p(2×2)-reconstructed Ge(100) slab (initially adsorbate-free, tilted dimers) with Cl added at a surface density of 4.7 nm⁻², recoil ejection of Cl from the surface, kick along the outward normal to the Cl atom, which has 1 Cl-Ge bond to the surface and is outermost, 1.28 nm² cell at 0 K, one trajectory after a recoil of 4.054 eV
functional: r2SCAN molecular dynamics
greatest force pulling the Cl back: 2.38 eV/Å
rise of the Cl at the greatest force: 0.58 Å
angle of its flight from the normal (as the Cl comes clear): 21 degrees
kinetic energy of its lateral motion (as the Cl comes clear): 0.06 eV
kinetic energy of the slab (as the Cl comes clear): 0.18 eV
largest displacement in the slab (as the Cl comes clear): 0.47 Å